Computed values

According to PBEsol+D3, Hg$_{2}$Zn$_{3}$S$_{4}$Se(11-20) (R3m) (7.9 Å thick layer) (remark: doubtful: it includes the strain energy of another functional's geometry) has a surface energy per unit area of 0.56 J/m².
According to revPBE, C54 TiGe$_{2}$(100) (4.9 Å thick layer) (remark: doubtful: it includes the strain energy of another functional's geometry) has a surface energy per unit area of 0.84 J/m².
According to PET-OMat-S (machine-learned potential), PdTeSe(11-20) (P3m1) (9.7 Å thick layer) has a surface energy per unit area of 0.56 J/m².
At the r2SCAN meta-GGA level, the (010) surface of Pd$_{4}$Ni$_{2}$Si$_{3}$ (palladium nickel silicide) (Amm2) (10.6 Å thick layer) shows a surface energy per unit area of 1.97 J/m².
According to PET-OMat-S (machine-learned potential), the (100) surface of CoNiSi$_{4}$ (cobalt nickel silicide) (Pmmn) (7.6 Å thick layer) has a surface energy per unit area of 1.47 J/m².
According to r2SCAN meta-GGA, c-BP(110) (9.6 Å thick layer) (remark: doubtful: it includes the strain energy of another functional's geometry) has a surface energy per unit area of 2.11 J/m².
At the GGA-PBE level, ordered PbSe$_{0.8}$Te$_{0.2}$(110) (C2/m) (8.2 Å thick layer) (remark: doubtful: it includes the strain energy of another functional's geometry) shows a surface energy per unit area of 0.32 J/m².
At the DFT-LDA level, the (11-20) surface of Cs$_{4}$RhCuC$_{4}$ (cesium rhodium copper carbide) (P-3m1) (5.6 Å thick layer) (remark: doubtful: it includes the strain energy of another functional's geometry) shows a surface energy per unit area of 0.27 J/m².
According to MACE-MPA-0 (machine-learned potential), the (100) surface of Nb-Mo compound Nb$_{2}$Mo$_{3}$ (C2/m) (6.5 Å thick layer) has a surface energy per unit area of 2.94 J/m².
At the r2SCAN meta-GGA level, the (110) surface of InN (F-43m) (3.5 Å film) shows a surface energy per unit area of 1.29 J/m².
At the GGA-PBE level, the (110) surface of Mo-Co-Ni compound Mo$_{2}$CoNi (Pmmm) (6.5 Å thick layer) shows a surface energy per unit area of 2.50 J/m².
At the revPBE level, the (110) surface of Li-Ag-Ga compound LiAg$_{2}$Ga (Fm-3m) (9.0 Å thick layer) (remark: doubtful: it includes the strain energy of another functional's geometry) shows a surface energy per unit area of 0.62 J/m².